DFT results

Compound; Case; Functional; Remark; Result
low-density non-crystalline InGaZnO4 (mass density 5.24 g/cm³); "O atom (neighbours Ga at 1.82 Å (which has 4 O), Ga at 1.87 Å (3 O), In at 2.24 Å (6 O); 3.09 Å from the defect) at an O vacancy (charge +1; the missing O was bonded to 2 Ga and 1 Zn; nearest metals Zn at 1.8 Å, Ga at 1.8 Å, Ga at 2.8 Å, Ga at 3.7 Å and In at 3.9 Å)"; LAK on r²SCAN geometries; "a learned potential made the glass; this form is never the stable one in HSE06"; "l = 0 component of the spin population in the atom's PAW augmentation sphere 0.006 electrons; p-projected spin density integrated over the atomic PAW sphere 0.059 electrons"
a-Ga-Zn-O (cation ratio Ga:Zn = 1:2); "Zn atom (neighbours O at 1.94, 1.95, 1.98 and 2.17 Å; nearest metal Ga at 3.01 Å; 5.29 Å from the defect) at an O vacancy holding one H (charge 0; as H on metal; the missing O was bonded to 2 Ga and 1 Zn; nearest metals Zn at 1.9 Å, Ga at 2.0 Å, Ga at 2.0 Å, Zn at 2.5 Å and Ga at 3.3 Å)"; LAK on r²SCAN geometries; "a learned potential made the glass; it may ionize in a larger cell; this form is never the stable one in HSE06"; "l = 0 component of the spin population in the atom's PAW augmentation sphere 0.006 electrons; p-projected spin density integrated over the atomic PAW sphere 0.003 electrons; d contribution to the atomic spin moment inside the PAW sphere 0.003 electrons"
amorphous In-Ga-Zn-O (In:Ga:Zn = 1:2:1); "H atom (neighbours Ga at 1.64 Å (which has 3 O), Ga at 1.83 Å (4 O); nearest O at 2.60 and 2.64 Å) at an O vacancy holding one H (charge 0; as H on metal; the missing O was bonded to 1 In and 2 Ga; nearest metals Ga at 1.9 Å, Ga at 1.9 Å, Zn at 3.0 Å, Ga at 3.1 Å and Ga at 3.2 Å)"; HSE06 on r²SCAN geometries; "a learned potential made the glass; this form is never the stable one in HSE06"; l = 0 component of the spin population in the atom's PAW augmentation sphere 0.002 electrons
amorphous In-Ga-Zn-O (In:Ga:Zn = 1:3:2); "Ga atom (neighbours O at 1.82, 1.83 and 1.90 Å; H at 1.63 Å; nearest metal In at 3.04 Å; 1.63 Å from the defect) at an O vacancy holding one H (charge 0; as H on metal; the missing O was bonded to 2 In and 1 Ga; nearest metals In at 1.7 Å, In at 2.0 Å, Ga at 2.2 Å, Zn at 3.4 Å and Zn at 3.5 Å)"; LAK on r²SCAN geometries; "a learned potential made the glass; this form is never the stable one in HSE06"; "l = 0 component of the spin population in the atom's PAW augmentation sphere 0.009 electrons; p-projected spin density integrated over the atomic PAW sphere 0.019 electrons; d contribution to the atomic spin moment inside the PAW sphere 0.005 electrons"
amorphous In-Ga-Zn oxide (In:Ga:Zn = 1:1:2); "Zn atom (neighbours O at 1.96, 1.98, 1.99 and 2.07 Å; nearest metal In at 2.98 Å; 2.23 Å from the defect) at an O vacancy (charge +1; the missing O was bonded to 1 Ga and 3 Zn; nearest metals Ga at 1.8 Å, Zn at 2.1 Å, Zn at 2.2 Å, Zn at 2.2 Å and In at 2.9 Å)"; LAK on r²SCAN geometries; "a learned potential made the glass; it may ionize in a larger cell; this form is never the stable one in HSE06"; "l = 0 component of the spin population in the atom's PAW augmentation sphere 0.003 electrons; p-projected spin density integrated over the atomic PAW sphere 0.003 electrons; d contribution to the atomic spin moment inside the PAW sphere 0.008 electrons"
a-In-Zn-O (cation ratio In:Zn = 2:1); "In atom (neighbours O at 2.05, 2.13, 2.13, 2.13 and 2.20 Å; nearest metal In at 3.24 Å; 4.84 Å from the defect) at an O vacancy (charge +1; the missing O was bonded to 3 In and 1 Zn; nearest metals In at 1.8 Å, In at 2.2 Å, Zn at 2.2 Å, In at 2.8 Å and In at 3.6 Å)"; HSE06 on r²SCAN geometries; "a learned potential made the glass; it may ionize in a larger cell; this form is never the stable one in HSE06"; "l = 0 component of the spin population in the atom's PAW augmentation sphere 0.003 electrons; p-projected spin density integrated over the atomic PAW sphere 0.002 electrons; d contribution to the atomic spin moment inside the PAW sphere 0.001 electrons"
amorphous In-Ga-Zn-O (In:Ga:Zn = 1:1:4); "O atom (neighbours Zn at 1.91 Å (which has 4 O), Zn at 1.94 Å (4 O), Zn at 1.95 Å (3 O), Zn at 2.09 Å (4 O); 3.51 Å from the defect) at an O vacancy (charge +1; the missing O was bonded to 4 Zn; nearest metals Zn at 1.9 Å, Zn at 2.1 Å, Zn at 2.3 Å, Zn at 3.1 Å and In at 3.5 Å)"; r²SCAN; "a learned potential made the glass; this form is never the stable one in HSE06"; "l = 0 component of the spin population in the atom's PAW augmentation sphere 0.004 electrons; p-projected spin density integrated over the atomic PAW sphere 0.040 electrons"
amorphous In-Ga-Zn-O (In:Ga:Zn = 3:1:1); "In atom (neighbours O at 2.10, 2.14, 2.16, 2.31, 2.37 and 2.38 Å; nearest metal In at 3.34 Å; 4.77 Å from the defect) at an O vacancy (charge +1; the missing O was bonded to 3 In and 1 Ga; nearest metals Ga at 1.7 Å, In at 2.2 Å, In at 2.5 Å, In at 2.9 Å and In at 3.4 Å)"; LAK on r²SCAN geometries; "a learned potential made the glass; this form is never the stable one in HSE06"; "l = 0 component of the spin population in the atom's PAW augmentation sphere 0.002 electrons; p-projected spin density integrated over the atomic PAW sphere 0.001 electrons; d contribution to the atomic spin moment inside the PAW sphere 0.001 electrons"
a-Ga-Zn-O (cation ratio Ga:Zn = 1:5); "Zn atom (neighbours O at 1.88, 1.88 and 1.99 Å; nearest metal Zn at 2.76 Å; 2.18 Å from the defect) at an O vacancy (charge +1; the missing O was bonded to 1 Ga and 3 Zn; nearest metals Ga at 1.7 Å, Zn at 1.9 Å, Zn at 2.2 Å, Zn at 2.7 Å and Zn at 3.3 Å)"; LAK on r²SCAN geometries; "a learned potential made the glass; the structure isn't a minimum in HSE06; this form is never the stable one in HSE06"; "l = 0 component of the spin population in the atom's PAW augmentation sphere 0.001 electrons; p-projected spin density integrated over the atomic PAW sphere 0.009 electrons; d contribution to the atomic spin moment inside the PAW sphere 0.012 electrons"